DFT results

We ran r2SCAN ΔSCF on Sn on Ge's site next to a vacancy of Si in zinc-blende SiGe (F-43m) (an ordered alloy, charge -2, atom: Sn with 3 Si at 2.74 Å and 3 Ge at 2.92 to 2.93 Å, part of the defect) (remark: such values missed their lab check, which had only other elements; the reference defect: metastable, as the same atoms form a lower defect; one k-point can split like atoms by about 0.3 eV) and found that its core-level Sn 3d binding-energy shift (relative to Sn on Ge's site at charge 0) is -0.41 eV, its initial-state part of the Sn 3d shift (relative to Sn on Ge's site at charge 0) is -0.31 eV and its final-state (screening) part of the Sn 3d shift (relative to Sn on Ge's site at charge 0) is -0.10 eV.
When As on the Sn site in rutile tin dioxide (P4$_{2}$/mnm) (charge +1, atom: Sn with 6 O at 2.03 to 2.13 Å, 3.2 Å from the defect) is calculated with HSE06 ΔSCF on r2SCAN geometries (remark: such values missed their lab check, which had only other elements), the core-level Sn 3d binding-energy shift (relative to the perfect crystal) is 0.55 eV.
We ran r2SCAN ΔSCF on Sn on Hf's site next to interstitial O in monoclinic HfO2 (P21/c) (charge 0, on the O site with 3 Hf at 2.04 to 2.14 Å, atom: Sn with 7 O at 2.04 to 2.23 Å, part of the defect) (remark: such values missed their lab check, which had only other elements) and found that its core-level Sn 3d binding-energy shift (relative to Sn on Hf's site at charge 0) is 0.17 eV, its initial-state part of the Sn 3d shift (relative to Sn on Hf's site at charge 0) is 0.19 eV and its final-state (screening) part of the Sn 3d shift (relative to Sn on Hf's site at charge 0) is -0.02 eV.
We ran HSE06 ΔSCF on r2SCAN geometries on an O vacancy in romarchite (tin monoxide) (charge +2, atom: Sn with 3 O at 2.12 to 2.18 Å, 2.4 Å from the defect) (remark: such values missed their lab check, which had only other elements) and found that its core-level Sn 3d binding-energy shift (relative to the perfect crystal) is 0.42 eV.
When Sn on Ge's site next to interstitial H in diamond-cubic Ge (Fd-3m) (at the measured lattice, charge -1, atom: Sn with 4 Ge at 2.61 to 2.81 Å, part of the defect) is calculated with HSE06 ΔSCF on r2SCAN geometries (remark: such values missed their lab check, which had only other elements; one k-point can split like atoms by about 0.3 eV), the core-level Sn 3d binding-energy shift (relative to Sn on Ge's site at charge 0) is -0.71 eV.
We ran PBEsol ΔSCF on HSE06+D3(BJ) geometries on a Sn atom (bonded to 4 O at 2.17 to 2.25 Å; 6.5 Å into the SnO from the interface) in a stack of a-Al$_{2}$O$_{3}$/SnO(001) heterostructure (remark: atoms' shifts narrowly missed their lab check; one small model of the interface) and found that its core-level Sn 3d binding-energy shift (relative to the mean line inside the SnO) is -0.02 eV, its initial-state part of the Sn 3d shift (relative to the mean line inside the SnO) is -0.02 eV and its final-state (screening) part of the Sn 3d shift (relative to the mean line inside the SnO) is 0.00 eV.
We ran PBEsol ΔSCF on r2SCAN geometries on Sn on Si's site next to interstitial O in alpha-quartz SiO2 (P3221) (charge -2, atom: Sn with 5 O at 1.95 to 2.04 Å, part of the defect) (remark: such values missed their lab check, which had only other elements) and found that its core-level Sn 3d binding-energy shift (relative to Sn on Si's site at charge 0) is -2.70 eV.
When Sn on Zn's site next to a vacancy of O in wurtzite ZnO (P63mc) (charge +2, atom: Sn with 3 O at 2.06 to 2.07 Å, part of the defect) is calculated with r2SCAN ΔSCF (remark: such values missed their lab check, which had only other elements), the core-level Sn 3d binding-energy shift (relative to Sn on Zn's site at charge +2) is -0.88 eV, the initial-state part of the Sn 3d shift (relative to Sn on Zn's site at charge +2) is -0.64 eV and the final-state (screening) part of the Sn 3d shift (relative to Sn on Zn's site at charge +2) is -0.24 eV.
When Sn on Ga's site next to a vacancy of N in wurtzite GaN (P63mc) (charge +2, atom: Sn with 3 N at 2.10 to 2.11 Å, part of the defect) is calculated with r2SCAN ΔSCF (remark: such values missed their lab check, which had only other elements), the core-level Sn 3d binding-energy shift (relative to Sn on Ga's site at charge +1) is -0.02 eV, the initial-state part of the Sn 3d shift (relative to Sn on Ga's site at charge +1) is 0.31 eV and the final-state (screening) part of the Sn 3d shift (relative to Sn on Ga's site at charge +1) is -0.33 eV.
When Sn on the Si site in β-silicon nitride (P6$_{3}$/m) (charge -2, atom: Sn with 4 N at 2.12 to 2.58 Å, part of the defect) is calculated with r2SCAN ΔSCF (remark: such values missed their lab check, which had only other elements), the core-level Sn 3d binding-energy shift (relative to Sn on Si's site at charge 0) is -2.48 eV, the initial-state part of the Sn 3d shift (relative to Sn on Si's site at charge 0) is -2.31 eV and the final-state (screening) part of the Sn 3d shift (relative to Sn on Si's site at charge 0) is -0.17 eV.
We ran r2SCAN ΔSCF on a complex of a substitutional Sn impurity and a substitutional Bi impurity in silicon (charge +1, atom: Sn with 3 Si at 2.51 Å and 1 Bi at 2.79 Å, part of the defect) (remark: such values missed their lab check, which had only other elements; one k-point can split like atoms by about 0.3 eV) and found that its core-level Sn 3d binding-energy shift (relative to Sn on Si's site at charge 0) is 0.51 eV, its initial-state part of the Sn 3d shift (relative to Sn on Si's site at charge 0) is 0.56 eV and its final-state (screening) part of the Sn 3d shift (relative to Sn on Si's site at charge 0) is -0.05 eV.